Relaxed structures from a DFT study of Ba on Cd's site in Mg3CdTe4 (P-43m)

They can include metastable forms and reference structures, such as a clean host or a free molecule. Learned potentials proposed many of the starting structures, and made any amorphous part.

A periodic cell (1 Ba, 5 Cd, 18 Mg and 24 Te atoms, charge +2), relaxed in DD-RSH-CAM:
48
Lattice="6.4584 -6.4584 6.4584 6.4584 -6.4584 -6.4584 6.4584 12.9167 0" pbc="T T T"
Te 11.122 -1.59 -4.91
Te 7.404 -5.508 -4.534
Te 11.964 5.498 -3.989
Mg 6.639 3.262 -3.285
Mg 9.674 0.112 -3.247
Mg 9.606 -6.49 -3.009
Mg 6.432 -3.327 -2.985
Mg 13.199 3.267 -2.788
Mg 9.717 6.733 -2.81
Te 14.54 -1.621 -1.89
Te 4.984 1.627 -1.736
Te 11.384 -4.791 -1.631
Te 8.158 -1.585 -1.65
Te 11.298 1.667 -1.575
Te 8.138 4.85 -1.544
Mg 15.121 -4.336 -1.282
Te 8.294 -8.074 -1.19
Te 4.817 -4.639 -1.195
Mg 3.544 3.599 -0.577
Mg 9.735 -3.213 -0.053
Cd 12.989 -0.058 -0.069
Cd 6.51 -0.002 0.042
Cd 6.404 6.486 0.006
Mg 9.985 -9.789 0.1
Mg 3.112 -2.956 0.117
Mg 9.764 3.296 0.095
Cd 6.529 -6.376 0.233
Cd 12.9 -6.401 0.229
Te 14.771 -4.633 1.474
Te 11.429 -1.728 1.544
Te 14.784 1.428 1.555
Te 7.883 8.298 1.593
Te 8.203 -4.665 1.722
Te 4.771 -1.441 1.713
Te 8.128 1.695 1.698
Te 11.429 -8.135 1.785
Te 11.325 4.844 1.782
Mg 9.845 -0.068 2.961
Mg 13.211 3.146 2.973
Mg 6.304 3.301 3.047
Mg 9.627 6.725 2.977
Mg 9.718 -6.444 3.201
Mg 6.425 -3.111 3.176
Te 11.363 1.612 4.607
Te 8.104 -8.086 4.689
Te 4.86 -4.802 4.678
Te 8.069 -1.351 4.719
Ba 11.392 4.94 5.714

A periodic cell (1 Ba, 5 Cd, 18 Mg and 24 Te atoms, charge -2), relaxed in DD-RSH-CAM:
48
Lattice="6.4584 -6.4584 6.4584 6.4584 -6.4584 -6.4584 6.4584 12.9167 0" pbc="T T T"
Ba 6.252 -6.174 -6.089
Te 8.084 1.587 -4.843
Te 8.494 -4.385 -4.584
Te 10.913 4.469 -4.628
Mg 9.798 -6.425 -3.3
Mg 12.914 3.15 -3.304
Mg 12.882 -3.203 -3.249
Mg 9.735 0.038 -3.234
Mg 6.498 -3.204 -3.055
Mg 9.7 6.418 -3.065
Te 7.935 -7.906 -2.005
Te 10.951 -10.938 -1.812
Te 4.739 1.582 -1.777
Te 14.525 -1.627 -1.675
Te 4.993 -4.974 -1.604
Te 11.345 -4.833 -1.589
Te 1.651 -1.65 -1.589
Te 8.159 -1.53 -1.591
Te 11.322 1.616 -1.579
Te 8.003 4.76 -1.622
Mg 3.35 -3.303 -0.185
Mg 16.071 -3.348 -0.14
Cd 6.427 0.104 -0.074
Mg 3.374 3.351 -0.124
Cd 6.438 6.561 -0.115
Cd 12.937 -6.539 0.033
Mg 9.689 -3.224 -0.011
Mg 9.667 3.238 -0.004
Mg 15.811 3.535 0.013
Cd 12.949 -0.039 0.051
Cd 7.427 -7.428 0.921
Te 4.83 -1.586 1.489
Te 8.096 8.136 1.487
Te 11.388 -8.217 1.629
Te 11.275 -1.645 1.639
Te 14.669 1.493 1.632
Te 8.052 1.663 1.626
Te 4.892 4.932 1.593
Te 8.076 -4.645 1.652
Te 11.089 4.846 1.655
Mg 9.53 -6.628 3.004
Mg 13.109 3.4 2.969
Mg 12.891 -3.277 3.19
Mg 6.386 -3.132 3.163
Mg 9.699 0.047 3.182
Mg 9.597 6.542 3.17
Te 11.342 1.725 4.648
Te 8.114 -1.597 4.759

A periodic cell (6 Cd, 18 Mg and 24 Te atoms), relaxed in DD-RSH-CAM:
48
Lattice="6.4584 -6.4584 6.4584 6.4584 -6.4584 -6.4584 6.4584 12.9167 0" pbc="T T T"
Te 8.088 -4.836 -4.825
Te 11.249 -1.64 -4.824
Te 8.072 1.641 -4.822
Te 11.271 4.803 -4.821
Mg 9.673 -6.476 -3.226
Mg 6.445 -3.246 -3.233
Mg 12.886 -3.23 -3.231
Mg 9.663 0.003 -3.229
Mg 12.913 3.212 -3.231
Mg 9.678 6.447 -3.231
Te 11.253 -4.825 -1.637
Te 8.076 -1.644 -1.646
Te 14.532 -1.648 -1.637
Te 4.793 1.642 -1.643
Te 11.261 1.633 -1.641
Te 8.073 4.817 -1.649
Te 14.55 4.795 -1.634
Te 11.266 8.083 -1.636
Te 8.096 11.268 -1.634
Cd 12.895 -6.458 0
Mg 9.66 -3.233 0.002
Mg 16.126 -3.236 -0.002
Cd 6.43 -0.01 -0.017
Cd 12.898 -0.006 -0.003
Mg 3.201 3.227 0
Mg 9.655 3.217 -0.011
Mg 16.147 3.215 0.01
Cd 12.898 6.43 -0.009
Cd 6.434 6.452 -0.011
Mg 9.672 9.669 0.01
Te 11.268 -8.1 1.643
Te 8.073 -4.837 1.632
Te 4.807 -1.652 1.636
Te 11.246 -1.632 1.636
Te 8.059 1.634 1.628
Te 14.541 1.619 1.631
Te 11.257 4.797 1.631
Te 8.081 8.072 1.636
Mg 9.668 -6.459 3.229
Mg 6.444 -3.247 3.227
Mg 12.888 -3.224 3.218
Mg 9.648 0.003 3.225
Mg 12.9 3.211 3.223
Mg 9.672 6.435 3.227
Te 8.068 -1.644 4.819
Te 11.254 1.632 4.813
Te 11.266 8.073 4.818
Cd 12.907 6.441 6.457

A periodic cell (1 Ba, 5 Cd, 18 Mg and 24 Te atoms), relaxed in DD-RSH-CAM with forces of up to 0.11 eV/Å left:
48
Lattice="6.4584 -6.4584 6.4584 6.4584 -6.4584 -6.4584 6.4584 12.9167 0" pbc="T T T"
Ba 6.482 -6.441 -6.441
Te 11.329 -1.556 -4.785
Te 8.067 1.577 -4.781
Te 8.37 -4.543 -4.554
Te 11.059 4.566 -4.604
Mg 12.91 -3.212 -3.216
Mg 9.689 0 -3.186
Mg 12.905 3.149 -3.153
Mg 6.453 3.211 -3.217
Mg 9.633 6.414 -3.159
Mg 9.777 -6.436 -3.138
Mg 6.478 -3.148 -3.135
Te 8.069 -8.065 -1.67
Te 14.599 -1.662 -1.66
Te 11.332 8.037 -1.663
Te 11.351 -4.808 -1.562
Te 4.772 1.643 -1.645
Te 11.281 1.583 -1.563
Te 8.05 4.792 -1.582
Te 8.101 -1.582 -1.546
Cd 6.479 -6.466 0.016
Cd 12.96 -6.503 -0.003
Mg 3.306 -3.298 -0.033
Mg 16.076 -3.318 0.009
Mg 9.691 -3.237 0.023
Cd 12.943 -0.086 -0.007
Cd 6.445 0.082 0.007
Mg 9.696 3.227 0.015
Mg 3.315 3.332 0.019
Mg 16.078 3.262 -0.032
Cd 6.433 6.5 -0.026
Te 11.327 -8.166 1.572
Te 4.781 -1.573 1.577
Te 14.597 1.552 1.585
Te 11.287 4.817 1.649
Te 8.059 8.138 1.583
Te 8.091 -4.831 1.656
Te 11.288 -1.655 1.657
Te 8.098 1.67 1.667
Mg 9.768 -6.491 3.135
Mg 6.442 -3.15 3.135
Mg 12.928 3.128 3.131
Mg 9.618 6.461 3.139
Mg 9.679 -0.009 3.212
Te 4.604 -4.604 4.557
Te 14.779 4.576 4.555
Te 8.104 -1.664 4.799
Te 11.253 1.65 4.787
